{"compound": "PtTl2Bi2", "space_group": "P4bm", "method": "r2SCAN+rVV10", "formation energy from the elements [eV/atom]": -0.10}
{"compound": "NbFeCo2", "space_group": "P4/mmm", "method": "GGA-PBE", "volume per atom [Å³ per atom]": 12.2}
{"compound": "Ru2BH", "space_group": "P63/mmc", "method": "GGA-PBEsol", "net spin moment [μ_B/atom]": 0.00}
{"compound": "Ba2Sr2Ti3GeO12", "space_group": "R-3m", "method": "r2SCAN, of the electrons alone", "refractive index": 2.316, "linear birefringence": 0.016}
{"compound": "RbBa3Bi4O12", "space_group": "R-3c", "method": "r2SCAN meta-GGA", "ratio of the second-largest to the largest principal plasma energy": 0.93, "⟨ε2^inter⟩ (λ = 800–2500 nm)": 1.1, "spectrally averaged (700–1350 nm) volume-normalised absorption of a small nanosphere in water [μm² per μm³]": 39.5, "spectrally averaged (400–700 nm) volume-normalised absorption of a small nanosphere in water [μm² per μm³]": 8.0}
{"compound": "CsK2BiF6", "space_group": "Cmmm", "method": "HSE06 hybrid DFT", "calculated minimum direct band gap [eV]": 6.50, "mass density [g cm⁻³]": 4.59}
{"compound": "Tl2Pb2BeO4", "space_group": "C2", "method": "r2SCAN meta-GGA", "volume per atom [Å³ per atom]": 18.8}
{"compound": "Zn2Te", "space_group": "Fm-3m", "method": "r2SCAN+rVV10, from the optical spectrum", "ωp,intra [eV]": 5.08}
{"compound": "LiCaSnN", "space_group": "I4mm", "method": "r2SCAN meta-GGA", "net spin moment [μ_B/atom]": 0.00}
{"compound": "Pr6O7Se2", "space_group": "P31m", "method": "r2SCAN, for one domain at 0 K", "magnitude of d33 along [001] [pC/N]": 6.7}
{"compound": "beryllium imide", "space_group": "P4/nmm", "method": "r2SCAN meta-GGA", "volume per atom [Å³ per atom]": 7.4}
{"compound": "LiZrRuGe", "space_group": "F-43m", "method": "r2SCAN meta-GGA", "volume per atom [Å³ per atom]": 15.1}